Crystal  Space group  Method  net spin moment [Bohr magnetons per atom]
LiZr<sub>3</sub>Pd<sub>2</sub>N (lithium zirconium palladium nitride)  #227  PBEsol  0.00